compound, symmetry, functional, remark, net moment [μB per atom]
KLi₂FeO₃, Cmcm, r2SCAN+U, -, 0.00
FeAl₆Sn₂, P6̄2m, r2SCAN, -, 0.00
Gd₅Y₃O₁₂, I2₁2₁2₁, r2SCAN, the magnetic order is undecided, 0.35
NaFeAlH6, P312, r2SCAN, -, 0.00
Mn₇Fe, Fm3̄m, r2SCAN, -, 1.37
K₃NaFe₂O₈, P3̄m1, r2SCAN+U, -, 0.00
BaSi₇P₁₀, P1, r2SCAN, -, 0.00
3R-copper indium oxide, -, r2SCAN+rVV10, -, 0.00
CeCrB4, Pbam, r2SCAN, -, 0.00
YSc₂Al, Immm, r2SCAN, -, 0.00
HfCoGa2, I4mm, r2SCAN, -, 0.00
SrNb₄O₆, P4/mmm, r2SCAN, -, 0.00
Hg2Cd2ZnSe5, I-4m2, r2SCAN+rVV10, -, 0.00
Mg₂WO₅, Cmcm, r2SCAN, -, 0.00
NaSrP3O9, P-1, r2SCAN+rVV10, -, 0.00
magnesium carbodiimide, R3̄m, r2SCAN+rVV10, -, 0.00
Cs2RbYBr6, Fm-3m, r2SCAN+rVV10, -, 0.00
CaNi₂Ga₃, Cmcm, r2SCAN, -, 0.00
NaBaScSi₂O₇, P2₁/m, r2SCAN, -, 0.00
strontium nickel niobate, P3̄m1, r2SCAN, -, 0.00
CeFe₂Al₁₀, Cmcm, r2SCAN, -, 0.00
MgAlO(PO₄), P2₁/c, r2SCAN+rVV10, -, 0.00
Fe3Ir13, Amm2, r2SCAN, -, 0.00
O3-NaScO₂, R3̄m, r2SCAN, -, 0.00